Calculations on nitrogen on the oxygen site near the interface of a-HfO$_{2}$ on a-In$_{3}$GaZn$_{2}$O$_{8}$ (0.5 Å into the amorphous In3GaZn2O8 from interface 1, at a site bonded to 1 Ga + 1 Hf + 1 Zn) with HSE06 (remark: one site in one model; shallow levels aren't counted; includes a wider rearrangement of the stack; a more oxidized form may be more stable) yield an equilibrium trap charge state with E$_{F}$ at E$_{v}$ of a-In$_{3}$GaZn$_{2}$O$_{8}$ of 5 e and a stable charge state at the CBM of amorphous In$_{3}$GaZn$_{2}$O$_{8}$ of -1 e.